Compound; Symmetry; Functional; Remark; E_mix (ref. ZrNiBi and ZrPdBi, both Pmma) [meV per atom]
Zr4Ni3PdBi4; Fmm2, no. 42; rev-vdW-DF2; doubtful: the cell and its end members may not have kept one structure; 13.54